When Na2Li2Se3S (P3m1) is calculated with PBE+D3(BJ), the mean electron effective mass is 0.28 electron masses.